Computed values

With r2SCAN meta-GGA, we obtain for H at the Σ9 (221)[1-10] symmetric tilt grain boundary in fcc Ir (one solute atom per 0.89 nm²) (remark: this method missed its lab check) a segregation energy from an interstitial site in bulk Ir (negative if bound) (most stable site) of -0.88 eV.
With RPBE, we obtain for N at the Ir(111)/α-quartz SiO2(0001) coincidence interface with O-terminated SiO2 (Γ = 1/0.83 atoms/nm², 13:4 interface supercell, twisted by 13.9°, SiO2 lattice strained -0.4% and -0.4%) (remark: not checked against measurements; an idealized interface, with no sites tried inside the SiO2; the partner has distorted) a segregation energy from an interstitial site in bulk Ir (negative if bound) (most stable site) of -1.88 eV.
Calculations on N at the Ir(111)/N-terminated TiN(111) coincidence interface (Γ = 1/1.02 atoms/nm², 16:13 interface supercell, twisted by 13.9°, TiN lattice strained 0.8% and 0.8%) with r2SCAN meta-GGA (remark: not checked against measurements; an idealized interface, with no sites tried inside the TiN) yield a segregation energy from an interstitial site in bulk Ir (negative if bound) (most stable site) of -1.59 eV.